First-principles data

PtSeTe(10-10) surface (P-3m1), film thickness 13.6 Å | DFT-PBEsol | average distance from each atom to its closest neighbor: 2.571 Å | distance between the top and bottom atomic planes of the slab: 12.23 Å | shortest interatomic distance d_min: 2.491 Å